Calculated properties

crystal	symmetry	case	method	volume [A^3/atom]
monoclinic ZrNb7N8	C2/m	biaxial ε_∥ = +1%, (010) plane	GGA-PBE	11.1